Calculated properties

At the DFT (PBEsol) level, Hg substituting for Zn in Sr2MnZnO2S2 (Cm) (1 in 4) shows a net magnetic moment of the simulation cell (spin only) of 0.000 μB and a maximum local spin moment of 3.574 μB.

At the SCAN+rVV10 level, neutral Hᵢ in Rb₂PdSSe (Cmc2₁) (30-atom cell) shows a net magnetic moment of the simulation cell (spin only) of 1 μB and a maximum local spin moment of 0.246 μB.

At the r2SCAN+D3(BJ)-ATM level, Hg_Al in ScAlTa₂O₈ (P2/m) (1 in 4) shows a net magnetic moment of the simulation cell (spin only) of 1 μB and a maximum local spin moment of 0.223 μB.

At the AM05 level, neutral v_Cd (site 3 of 3) in Cd₃ZnS₂Te₂ (P3m1) (32-atom cell) (remark: doubtful) shows a net magnetic moment of the simulation cell (spin only) of 0.222 μB and a maximum local spin moment of 0.034 μB.

At the AM05+U level, neutral Ca_Co in double perovskite Ca₂CoTeO₆ (40-atom cell) shows a net magnetic moment of the simulation cell (spin only) of 8.998 μB and a maximum local spin moment of 2.773 μB.

According to WC, N_O (4-fold site) in LaSbO₄ (C2/c) (1 in 16) has a net magnetic moment of the simulation cell (spin only) of 1 μB and a maximum local spin moment of 0.620 μB.

According to DFT (r2SCAN), P substituting for O (site 4 of 4) in SnAl4O7 (Pmn21) (1 in 28) has a net magnetic moment of the simulation cell (spin only) of 1 μB and a maximum local spin moment of 0.424 μB.

According to DFT (LDA), Cl_Se (site 3 of 4) in SiSe₂ (P2₁/c) (1 in 32) has a net magnetic moment of the simulation cell (spin only) of 1 μB and a maximum local spin moment of 0.539 μB.

At the optPBE-vdW level, a neutral Fr vacancy in FrK2NbO4 (I-42m) (32-atom cell) shows a net magnetic moment of the simulation cell (spin only) of 1 μB and a maximum local spin moment of 0.068 μB.

According to DFT (r2SCAN), neutral Mo_Ni (next to 12 Ni) in MoNi₇ (Fm-3m) (32-atom cell) (remark: doubtful) has a net magnetic moment of the simulation cell (spin only) of 7.291 μB.

At the HISS level, Ni_Sn in Cu₂HgSnTe₄ (I-42m) (1 in 4) (remark: doubtful: a hybrid seldom loses a moment, so this one has probably kept a false state from its start) shows a net magnetic moment of the simulation cell (spin only) of 0.000 μB and a maximum local spin moment of 1.128 μB.

According to DFT (LDA), a neutral vanadium-on-La antisite defect in MgLa₂VO₆ (R-3) (30-atom cell) has a net magnetic moment of the simulation cell (spin only) of 5.001 μB and a maximum local spin moment of 1.831 μB.

According to r2SCAN+D3(BJ)-ATM, Lu_Ti in ramsdellite TiO₂ (Pnma) (1 in 8) has a net magnetic moment of the simulation cell (spin only) of 1 μB and a maximum local spin moment of 0.652 μB.

At the DFT (r2SCAN) level, Cr_W in WPd₃Cu₂ (P4/mmm) (1 in 4) (remark: doubtful) shows a net magnetic moment of the simulation cell (spin only) of 2.152 μB.

According to r2SCAN+D3(BJ), a neutral Al vacancy (site 4 of 4) in ScAlN2 (Pm) (32-atom cell) has a net magnetic moment of the simulation cell (spin only) of 3 μB and a maximum local spin moment of 0.593 μB.

According to hybrid DFT (HSE06), Sn_Pt in PtMn (P4/mmm) (1 in 16) has a net magnetic moment of the simulation cell (spin only) of 0.000 μB.